Q: What does r²SCAN+rVV10 give for the MoO2Cl2 adsorption complex on OH-covered amorphous InGaZnO4, with 6.9 OH groups/nm² (coverage 0.86 per nm², intact) (remark: not checked against measurements; partly dissociated, with a bond stretched by over 18%; one small patch, and a learned potential made the glass; the surface is metastable, as it has a lower form; at best metastable, as a reacted form is lower in r2SCAN+rVV10; a bond of the surface opens)?
A: The adsorption energy (negative if bound) is -1.91 eV.

Task: estimate the transition-state theory on optB88-vdW//r²SCAN+rVV10 result for the reaction O-H* + Hf(MeCp)2Me(OMe) → O-Hf(MeCp)2(OMe)* + CH4 (Hf(MeCp)2Me(OMe) = methoxo(methyl)bis(methylcyclopentadienyl)hafnium) at a full inhibitor layer of acetic acid (bound by AcOH + OH* → C2H3O2* + H2O; 3.4 per nm²), less one molecule per cell, on amorphous SiO2 surface with an OH density of 4.1 nm⁻² (1.45 nm² cell, gas at 10 Pa) (remark: not checked against measurements; one patch of a glass that a learned potential made; the slab has a lower form; with estimated vibrations).
Answer: log10 of the net turnover frequency in s⁻¹ at 150 °C, neglecting competing reactions 1.4, log10 of the net turnover frequency in s⁻¹ at 250 °C, neglecting competing reactions 1.0 and log10 of the net turnover frequency in s⁻¹ at 350 °C, neglecting competing reactions 0.5